Computed values

* Nb₄AlC₃ MAX phase: DFT-PBE ΔHf -0.6 eV per atom